Computed values

[r2SCAN+rVV10] SiO₂ (amorphous, surface OH: 4.1 nm⁻²), band of the bend of OH bonded to Si (mixed with the motion of the slab's own bonds; the higher in wavenumber of 2 such; one mode per cell) at the reacting site before the step O-H* + Si2Cl6 → O-Si(SiCl3)Cl2* + HCl (SiCl3 = trichlorosilyl), 1.5 nm² cell (remark: such values missed their lab check in r2SCAN+rVV10; one small patch, and a learned potential made the glass; less sure, as it couples to atoms that were held): harmonic wavenumber = 868 cm^-1
[r2SCAN meta-GGA] hexagonal La2O3 (P-3m1), Zr on La's site next to interstitial O, charge +2, at a 6-fold site of O, C1 symmetry, local vibrational mode: the only one found about its light atoms, mainly a stretch of O-O (remark: its lab check passed, but had no case like this): harmonic wavenumber = 1010 cm^-1, harmonic vibrational frequency with ¹⁸O substituted for ¹⁶O at the defect O atom = 983 cm^-1, harmonic LVM frequency (¹⁸O instead of ¹⁶O on one atom 1.37 Å away from the defect oxygen) = 981 cm^-1
[DFT (PBEsol)] InGaZnO₄ (amorphous, surface OH: 6.9 nm⁻²), band of the W-O stretch of O bonded to Ga and W (mixed with the Ga-O stretch of O bonded to Ga and W; one mode per cell) at the reacting site before the step O-H* + O-WF5* → (O)2WF4* + HF (earlier: WF6 binds at O-H and loses F as HF), 1.2 nm² cell (remark: such values missed their lab check in r2SCAN+rVV10; one small patch, and a learned potential made the glass): harmonic wavenumber = 850 cm^-1
[r2SCAN+rVV10] β-Si₃N₄(0001) surface terminated with 6.0 NH₂ and 6.0 NH per nm², gain peak (mostly the C-N stretch of N bonded to C and Mo) in the infrared difference spectrum (after less before, reacting groups only, field normal to the surface, 20 cm-1 line width) of the step N-H* + Mo(NtBu)2(NMe2)2 → N-Mo(NtBu)2(NMe2)* + HNMe2, 1.5 nm² cell (remark: such values missed their lab check in r2SCAN+rVV10; the product may have lower forms): harmonic wavenumber = 1276 cm^-1